First-principles data

Within HSE06, Ti$_{3}$Fe$_{5}$RuSi$_{3}$ in Imm2, #44 (remark: doubtful: it includes the strain energy of another functional's geometry) is found to have a TiFe$_{2}$Si–TiRu$_{2}$Si mixing energy (Fm$\bar{3}$m endmembers as reference) of 20.38 meV per atom.